According to ωB97M-V/C-PCM//B3LYP-D4, the aqueous cleavage of the B-O bond of B(OH)2-OSi(OH)3 (a cluster model of borosilicate glass) by HF (2 further explicit waters, etchant at 1 mol/L, associative path) (remark: this method missed its lab check) has a Gibbs energy barrier at 25 °C (largest rise from the reactants or any minimum reached first) of 62.4 kJ/mol and a log10 of the Eyring rate per bond in s⁻¹ (25 °C, 1 mol/L of etchant) of 1.9. At the PBE0-D3(BJ)/SMD//B3LYP-D4 level, the aqueous cleavage of the Si-Si bond of Si(OH)3-Si(SiH3)(GeH3)2 (a cluster model of SiGe) by OH⁻ (3 further explicit waters, etchant at 1 mol/L, associative path) (remark: this method missed its lab check) shows a Gibbs energy barrier at 25 °C (largest rise from the reactants or any minimum reached first) of 62.4 kJ/mol and a log10 of the Eyring rate per bond in s⁻¹ (25 °C, 1 mol/L of etchant) of 1.9.